PBEsol run on Li₇NbO₆ (R3), (0001) biaxial strain, ε∥ = +2%, ε⊥ = 0 (remark: doubtful) finished: mean electron effective mass = 2.54 m_e
LDA run on wurtzite GaAs (P63mc), -1.5% uniaxial strain along [11-20] finished: mean electron effective mass = 0.03 m_e; vs experiment: unstrained GaAs (cubic, F-43m): electron mass 0.067 m_e (300 K)
PBE run on SnBiInTe4, sheet finished: mean electron effective mass = 0.27 m_e
optB88-vdW run on MgZn5O6 (P31m), -2.25% biaxial strain in the (0001) plane, other dimensions held finished: mean electron effective mass = 0.20 m_e
PBEsol run on Li₂SnWO₆ (P4/m) finished: mean electron effective mass = 0.39 m_e
r²SCAN run on GaAlN₂ (P3m1) finished: mean electron effective mass = 0.24 m_e
PBEsol run on lanthanum lutetium oxide (LaLuO₃) (R3̄c), 8 GPa finished: mean electron effective mass = 0.68 m_e
PBEsol run on GaAl₆N₇ (R3m), biaxial ε∥ = +1%, (0001) plane finished: mean electron effective mass = 0.38 m_e
PBE run on La₂YLuO₆ (Pm), +3% [100] uniaxial strain (remark: doubtful) finished: mean electron effective mass = 1.51 m_e
r²SCAN run on GeSc₂Te₄ (I4̄m2) finished: mean electron effective mass = 0.46 m_e
LDA run on TiF2Cl2 (Cmmm), +1% biaxial strain in the (010) plane, other dimensions held (remark: doubtful) finished: mean electron effective mass = 1.37 m_e
PBEsol run on In₂Al₂S₅O (C2), -2% [100] uniaxial strain finished: mean electron effective mass = 0.15 m_e
WC run on YScInN₃ (I4mm) (remark: doubtful) finished: mean electron effective mass = 0.28 m_e
PBEsol run on BiSbSe₃, isolated sheet, both in-plane lattice constants changed by +2.25% finished: mean electron effective mass = 0.10 m_e
PBE+D3(BJ) run on Al4TeSe2S (P3m1) finished: mean electron effective mass = 0.56 m_e
r²SCAN run on ScSbO₃ (R3̄) finished: mean electron effective mass = 0.78 m_e